First-principles data

Calculations on ordered Hg<sub>0.5</sub>Cd<sub>0.5</sub>Se in #156 with r2SCAN meta-GGA yield a magnetic moment per atom of 0.00 μ_B/atom.